Simulation summary

Formula & Symmetry & Functional & Remark & Average electronic part of the relative permittivity & Long-wavelength index of refraction (isotropic average) \\
\hline
KTlTeSe4 & Cm & GGA-PBEsol & doubtful & 15.11 & 3.888 \\